Computed values

Calculations on N at an interstitial site in the Σ3(111)[1-10] symmetric tilt grain boundary of bcc Mo (one N atom per 0.17 nm² of boundary, pulled along its normal at 0 K with the lateral lattice held, 30-site bicrystal 4.5 Å across at its narrowest with boundaries 14 Å apart) with GGA-PBEsol (remark: not checked against measurements) yield a last normal stress before it first gives way of 30.4 GPa.

With GGA-PBEsol, we obtain for Tl substituting for Au at the Σ7 (321)[-111] symmetric tilt grain boundary in fcc Au (one Tl atom per 0.32 nm² of boundary, pulled along its normal at 0 K with the lateral lattice held, 44-site bicrystal 5.1 Å across at its narrowest with boundaries 12 Å apart) (remark: not checked against measurements) a last normal stress before it first gives way of 6.2 GPa.